Computed values

Compound; Space group; System; Method; Remark; Result
clean Si(111)-2×2 with adatoms; -; band of the umbrella of GeH3 bonded to Si (one mode per cell) at the reacting site after the step GeH4(g) → GeH3* + H* (at an adatom and the nearest rest atom (bare Si and bare Si)), lateral cell size 1.5 nm²; DFT-PBEsol; "not checked against measurements; the product may have lower forms"; infrared intensity (per cell, field normal to the surface) 170 km/mol
polar orthorhombic (Pca21) HfO2 with Ca on 3.12% of the cation sites and compensating vacancies on 1.56% of the O sites; -; (001)-oriented film at -2% biaxial strain, single Hf31CaO63 special quasirandom structure, lowest unconstrained polarization-switching path found for 32 formula units; DFT-r2SCAN; not checked against measurements; switching barrier 30.4 meV per formula unit
amorphous In-Ga-Zn oxide (In:Ga:Zn = 2:1:3); -; "Ga atom (with a share of the trapped electrons; neighbours O at 1.83, 1.89 and 1.95 Å; nearest metal In at 2.63 Å; 2.14 Å from the defect) at an O vacancy holding one H (charge -1; as H on metal; the missing O was bonded to 2 In, 1 Ga and 1 Zn; nearest metals In at 2.1 Å, Zn at 2.1 Å, Ga at 2.1 Å, In at 2.2 Å and Zn at 3.3 Å)"; DFT-r2SCAN; "not checked against measurements; a learned potential made the glass; metals trap two of the electrons, and in HSE06 such forms are almost never as stable as charge +1; includes a lasting rearrangement of the glass; without the cell's charged background, about 0.2 eV higher per unit of positive charge; with the core hole its sign may differ"; "initial-state Ga 1s binding-energy shift (relative to its element's mean in the defect-free film) 0.19 eV; initial-state Ga 1s binding-energy shift (relative to the same atom without the defect) 0.35 eV"
P21/c Hf0.5Zr0.5O2 with 12.5% of the cations replaced by Y, charge-balanced by O vacancies at 3.12% site concentration; -; 0% biaxial strain relative to the polar phase's (001) plane, lowest-energy orientation for this phase, one Hf14Zr14Y4O62 SQS cell; r2SCAN+rVV10; not checked against measurements; "shortest edge of the pseudocubic cell 5.079 Å; middle edge of the pseudocubic cell 5.255 Å; longest edge of the pseudocubic cell 5.311 Å"
NiSi; Pnma; diffusion of interstitial fluorine, via a kick-out step in which F replaces a lattice Si atom; r2SCAN+rVV10 on rescaled r2SCAN geometries; not checked against measurements; "migration barrier for diffusion along [010] (without zero-point energy) 0.66 eV; migration barrier for diffusion along [010] (with zero-point energy from r2SCAN) 0.63 eV"
bare (110) face of NiAl; -; "Cl atom (in Cl5Si2; bonded to Si; one of 5 alike) of reacted Si2Cl6 (split into Cl5Si2 (on Ni) and Cl (on Al and Ni)), θ = 1.08 nm⁻²"; r2SCAN on r2SCAN+rVV10 geometries; other products may be lower; "Bader charge of Cl (ground state) -0.75 e; Bader charge of Cl (with the core hole, counting its charge) -0.04 e; adsorbate's gain of Bader electrons with the core hole (which overstates the charge transfer) 0.57; range of the initial-state Cl 2p3/2 shifts over the like atoms (highest less lowest) 0.36 eV"
the gas-phase reaction Zr(iPr)4 → ZrH(iPr)3 + propene; -; -; transition-state theory on CCSD(T)//ωB97M-V; "not checked against measurements; the saddle lies below the separated products"; "log10 of the high-pressure rate constant in s⁻¹ (200 °C) 0.2; log10 of the high-pressure rate constant in s⁻¹ (300 °C) 2.3; log10 of the high-pressure rate constant in s⁻¹ (400 °C) 3.8"
gas-phase dissociative electron attachment e⁻ + HfCl3(NEtMe) → HfCl3 + NEtMe⁻; -; -; B2GP-PLYP-D3(BJ)//ωB97X-D3(BJ); not checked against measurements; thermochemical threshold energy at 0 K 3.78 eV
a-SiO2 (4.1 OH/nm²); -; "reaction O-H* + HfCp(NMe2)3 → O-Hf(C5H5)(NMe2)2* + HNMe2 (HfCp(NMe2)3 = (cyclopentadienyl)tris(dimethylamido)hafnium) at a full inhibitor layer of butanoic acid (bound by nPrCOOH + OH* → C4H7O2* + H2O; 3.4 per nm²), less one molecule per cell,, lateral cell area: 1.45 nm²"; optB88-vdW//r2SCAN+rVV10; "not checked against measurements; from a constrained structure, not a true saddle; one patch of a glass that a learned potential made; the slab has a lower form"; "transition-state energy (relative to the separated reactants) -1.79 eV; shift of the transition-state energy by the inhibitor (inhibited less uninhibited surface, each at its best site) 0.11 eV"
two-atom system of uncharged O and Zn in free space; -; ΔE = E_pair − ΣE_atom, lowest electronic state identified; scalar-relativistic Hartree-Fock; not checked against measurements; "interaction energy (0.125 Å apart) 11409.1 eV; interaction energy (0.15 Å apart) 8211.1 eV; interaction energy (0.2 Å apart) 4650.7 eV; interaction energy (0.25 Å apart) 2906.1 eV; interaction energy (0.3 Å apart) 1958.6 eV; interaction energy (0.35 Å apart) 1354.7 eV"
N in place of O at the 180° domain wall on (100) in tetragonal BaTiO3; -; with a and b clamped to SrTiO3, charge -1, defect at (0.5, 0.5, 0) of the non-polar parent's cell, one defect per 65 Å² of wall, wall moving held flat; LDA on r2SCAN+rVV10 geometries; "not checked against measurements; may not be converged with the cell's length"; barrier for the same area of wall without the defect 0.350 eV
third intermediate in the aqueous cleavage of the Si-O bond of SiF3-OSiH3 (a cluster model of SiO2) by NH2O⁻; -; "3 further explicit waters, etchant at 1 mol/L, associative path; at this point: adduct"; ωB97M-V/SMD//B3LYP-D4; -; "Si-O Wiberg bond order (bond to the leaving group) 0.65; intrinsic atomic orbital charge on the central Si 1.98 e; intrinsic atomic orbital charge on the leaving O -1.01 e"
interstitial H in amorphous In-Ga-Zn oxide (In:Ga:Zn = 2:3:1); -; 174-atom sample no. 4; DFT-HSE06; "a learned potential made the glass; the activation energy is too high, to judge by measurements"; long-range migration barrier from the deepest site (charge +1) 1.35 eV
amorphous In-Zn oxide (In:Zn = 1:1); -; "In atom (bonded to 5 O; 2.09 Å from the defect) at an O vacancy (charge +2; the missing O was bonded to 2 In and 1 Zn; nearest metals In at 2.1 Å, Zn at 2.2 Å, In at 2.3 Å, Zn at 2.9 Å and In at 2.9 Å)"; DFT-r2SCAN; "not checked against measurements; a learned potential made the glass; without the cell's charged background, about 0.2 eV higher per unit of positive charge; with the core hole its sign may differ"; "initial-state In 1s binding-energy shift (relative to its element's mean in the defect-free film) 0.86 eV; initial-state In 1s binding-energy shift (relative to the same atom without the defect) 0.56 eV"
wurtzite GaN; P63mc; Cu on Ga's site, charge 0, spin 1, about Cs symmetry, nucleus: N with 3 Ga at 1.91 to 1.95 Å and 1 Cu at 1.96 Å, 1.96 Å from the atom with the most spin, mean of 2 alike; r2SCAN on HSE06 geometries; -; "quadrupole coupling eQVzz/h of ¹⁴N -1.01 MHz; net spin on the atom (in its Voronoi cell) 0.158 electrons"
clean Ge(001)-(2×1) surface; -; "reaction P (second layer) + Ge (top layer) → P (top layer) + Ge (second layer) (direct exchange between the top two layers; the two bonded atoms swap places directly, with no adatom or vacancy to help), 2.56 nm² slab cell"; transition-state theory on HSE06-D3(BJ)//r2SCAN+rVV10; "not checked against measurements; its electronic state is in doubt"; "log10 of the rate constant of crossing the barrier in s⁻¹ (from an intermediate, 300 °C) -1.9; log10 of the rate constant of crossing the barrier in s⁻¹ (from an intermediate, 400 °C) 0.4; log10 of the rate constant of crossing the barrier in s⁻¹ (from an intermediate, 500 °C) 2.1"
gaseous ZrCl3(OAc); -; name: (acetato)trichlorozirconium; binary-encounter-Bethe (BEB) theory on Hartree-Fock orbitals with an ωB97M-V threshold; "not checked against measurements; Hartree-Fock's electronic state may differ from DFT's"; "electron-impact ionization rate coefficient (Maxwellian electrons, kT = 2 eV) 2e-16 m³/s; electron-impact ionization rate coefficient (Maxwellian electrons, kT = 3 eV) 2.2e-15 m³/s; electron-impact ionization rate coefficient (Maxwellian electrons, kT = 5 eV) 1.8e-14 m³/s; electron-impact ionization rate coefficient (Maxwellian electrons, kT = 10 eV) 1.1e-13 m³/s"
amorphous InGaZnO_x (In/Ga/Zn molar ratio 4/2/3); -; "O atom (bonded to 3 In; 3.61 Å from the defect) at an O vacancy (charge 0; the missing O was bonded to 3 In and 1 Zn; nearest metals In at 1.7 Å, In at 2.1 Å, Zn at 2.4 Å, In at 2.7 Å and Zn at 3.1 Å)"; DFT-r2SCAN; "such values missed their lab check; a learned potential made the glass; it may ionize in a larger cell"; "quadrupole coupling C_Q of ¹⁷O 4.37 MHz; field-gradient asymmetry η 0.59"
amorphous InGaZnO_x (In/Ga/Zn molar ratio 3/2/1); -; Ga atom (bonded to 5 O at 1.87 to 2.08 Å), pristine structure from quench run 1; LAK on r2SCAN geometries; "such values missed their lab check; a learned potential made the glass; the sign means little, as η is near 1"; quadrupole coupling C_Q of ⁷¹Ga 3.2 MHz
gaseous OsCl3; -; name: osmium trichloride; ωB97X-D3(BJ); -; "Hirshfeld charge on the Os atom 0.32 e; least positive Hirshfeld charge on one Cl atom -0.13 e; most positive Hirshfeld charge on one Cl atom -0.05 e; Hirshfeld spin population on the Os atom 2.29; lowest Hirshfeld spin population on one Cl atom 0.23; highest Hirshfeld spin population on one Cl atom 0.24"
low-k organosilicate glass (SiCOH) with a 1:1 CH3:Si ratio (Si22C22O33H66 supercell); -; reaction Si-CH3 + H2O → Si-OH + CH4 of one molecule with one Si-CH3 bond, one bond selected for low ETS, r = 1.84 Å, θ(Si–C–X) = 111°/111°/112°, nearest neighbors of attacked Si: 3 O and 1 C, of leaving C: 3 H and 1 Si; PBE0-D3(BJ) on r2SCAN+rVV10 geometries; "the same calculation in r2SCAN+rVV10 missed its lab check on reaction energies; the glass is a bond-switching model"; reaction energy (from the free gas and the empty glass, with the by-product removed to the gas, negative if favourable) -1.14 eV
shorted metal-ferroelectric-metal structure of Pca2_1 Hf0.5Zr0.5O2(001) with Ti-terminated TiN(111) as top and bottom electrodes; -; 8 cation planes thick, ordered alloy, rock-salt TiN strained to fit the film, abrupt single-domain model, polarization counted from cubic fluorite, with Ti in place of all the outermost cations at its top interface; spin-polarized r2SCAN+rVV10 on geometries relaxed without spin; not checked against measurements; energy difference between the polarities (polarized up minus down) -0.32 J/m²
a-HfO2 (6.7 OH/nm²); -; "reaction [C4H12NSi]* + Ru(tmm)(CO)3 → [C4H12NSi]Ru(tmm)(CO)2* + CO (Ru(tmm)(CO)3 = tricarbonyl(trimethylenemethane)ruthenium) at a full inhibitor layer of bis(dimethylamino)dimethylsilane (bound by SiMe2(NMe2)2 + H* → SiC4H12N* + C2H7N; 1.7 per nm²), lateral cell area: 1.19 nm²"; r2SCAN+rVV10; "not checked against measurements; an unconfirmed saddle; one patch of a glass that a learned potential made"; "transition-state energy (relative to the separated reactants) 1.56 eV; activation barrier (from the adsorbed state) 2.10 eV"
CuAl2; I4/mcm; Rh on Cu's site; r2SCAN + defect scattering theory; not checked against measurements; "residual resistivity in the dilute limit (averaged over directions) 3.62 μΩ cm per at.%; residual resistivity in the dilute limit (along a) 3.66 μΩ cm per at.%; residual resistivity in the dilute limit (along c) 3.54 μΩ cm per at.%"